We ran MACE-MPA-0 (machine-learned potential) on Ca3Ag2Zn (P4/mmm) and found that its bulk modulus is 31 GPa.
We ran PET-OMat-S (machine-learned potential) on Ca6Sb5P (P31m) and found that its bulk modulus is 38 GPa.
We ran LDA on tetragonal AuGaTe₂ (I4̄2d, No. 122) and found that its bulk modulus is 61 GPa.
We ran EAM (force field) on FePt4Ni7 (P-1) and found that its bulk modulus is 198 GPa.
We ran PET-MAD-S 1.6 (machine-learned potential) on rhombohedral LuTlPo₂ (R3̄m, No. 166) and found that its bulk modulus is 28 GPa.
We ran r2SCAN on orthorhombic Sr₃LiPd₃ (Cmcm, No. 63) and found that its bulk modulus is 44 GPa.
We ran PET-OMAD-S (machine-learned potential) on tetragonal Sc₃Rh₂Al (P4/mmm, No. 123) and found that its bulk modulus is 110 GPa.
We ran MACE-MPA-0 (machine-learned potential) on monoclinic ordered Mg₀.₅Cd₀.₂₅Zn₀.₂₅Te (Cm, No. 8) and found that its bulk modulus is 36 GPa.
When tetragonal MgHf₂Ni₂ (P4/mbm, No. 127) is calculated with MACE-MPA-0 (machine-learned potential), the bulk modulus is 118 GPa.
When triclinic CuCoCl₃Br (P1, No. 1) is calculated with PBEsol, the bulk modulus is 7 GPa.
When hexagonal Y₃MnAl₃Ge₂ (P6̄2m, No. 189) is calculated with r2SCAN (remark: doubtful), the bulk modulus is 84 GPa.
We ran HSE06 on monoclinic LaInZnSe₃ (P2₁/m, No. 11) and found that its bulk modulus is 20 GPa.
We ran PET-OMat-S (machine-learned potential) on cubic NbFeIrAl (F4̄3m, No. 216) and found that its bulk modulus is 219 GPa.
When orthorhombic SrMg₂Ag (Cmcm, No. 63) is calculated with PBEsol, the bulk modulus is 35 GPa.
When rhombohedral ordered Sc₂AgIn₀.₅Al₀.₅ (R3̄m, No. 166) is calculated with PET-OMat-S (machine-learned potential), the bulk modulus is 75 GPa.
We ran r2SCAN on V4CrW (P2/m) and found that its bulk modulus is 225 GPa.